First-principles data

compound  symmetry  system  method  remark  result  experimental value
CaTi2O4-type magnesium aluminium oxide  -  Zn on the Al site, 1 out of 20  HSE06  -  calculated max. energy gap near EF 5.636 eV; calculated energy gap between occupied and unoccupied states 1.260 eV; total spin moment per cell 1 μ_B; maximum site-projected spin moment 0.577 μ_B  -
tetragonal strontium hafnium oxide  I4/mcm  Cd on the Hf site, 1 out of 6  DD-r²SCANH  -  calculated max. energy gap near EF 4.644 eV; calculated energy gap between occupied and unoccupied states 0.000 eV; total spin moment per cell 2 μ_B; maximum site-projected spin moment 0.368 μ_B  undoped SrHfO3 (cubic perovskite, Pm-3m): band gap 6.1 eV
wurtzite GaN  P63mc  Re substituting for Ga, 2.78% Re  sX-LDA  -  calculated max. energy gap near EF 2.143 eV; calculated energy gap between occupied and unoccupied states 0.637 eV; total spin moment per cell 0.000 μ_B; maximum site-projected spin moment 0.002 μ_B  undoped GaN (wurtzite, P63mc): band gap 3.44 eV (300 K)
tetragonal magnesium cadmium zinc telluride Mg3Cd2ZnTe6  P-4m2  -  PBEsol  -  calculated max. energy gap near EF 1.433 eV; calculated energy gap between occupied and unoccupied states 1.433 eV  -
monoclinic cadmium zinc selenide Cd5Zn3Se8  Cm  neutral vacancy on the Cd sublattice (site 4 of 5), supercell size: 32 atoms  PBEsol  -  calculated max. energy gap near EF 0.777 eV; calculated energy gap between occupied and unoccupied states 0.000 eV  -
monoclinic GaAl5As3Sb3  Pm  neutral As-on-Al antisite (site 3 of 5), supercell size: 48 atoms  GW (G0W0@r²SCAN)  -  calculated max. energy gap near EF 0.757 eV; calculated energy gap between occupied and unoccupied states 0.757 eV  -
tavorite VPO4F  -  neutral vacancy on the vanadium sublattice, supercell size: 28 atoms  TM  -  calculated max. energy gap near EF 0.757 eV; calculated energy gap between occupied and unoccupied states 0.123 eV  -
HP3-silicon(IV) sulfide  -  Fe on the Si site, 25% Fe doping  LDA  doubtful: the moment doesn't fit the electron count, so bands are partly filled on this k-mesh  calculated max. energy gap near EF 1.496 eV; calculated energy gap between occupied and unoccupied states 0.000 eV  -
monoclinic cesium sodium mercury sulfide CsNaHgS2  C2/m  neutral vacancy on the Na sublattice, supercell size: 30 atoms  HSE06  -  calculated max. energy gap near EF 3.029 eV; calculated energy gap between occupied and unoccupied states 0.000 eV; total spin moment per cell 1 μ_B; maximum site-projected spin moment 0.200 μ_B  -
orthorhombic calcium gallium oxide Ca2Ga2O5  Ima2  Br on the O site (6-fold site), 1 out of 20  HSE06  -  calculated max. energy gap near EF 3.357 eV; calculated energy gap between occupied and unoccupied states 0.000 eV  -
monoclinic Ge4STe3  Cm  -  r²SCAN+rVV10  -  calculated max. energy gap near EF 0.285 eV; calculated energy gap between occupied and unoccupied states 0.285 eV  -
NaCl-type magnesium selenide  -  Mo on the Mg site, 1 out of 27  TM  doubtful: the moment doesn't fit the electron count, so bands are partly filled on this k-mesh  calculated max. energy gap near EF 1.492 eV; calculated energy gap between occupied and unoccupied states 0.000 eV  undoped MgSe (zincblende, F-43m): band gap 4.0 eV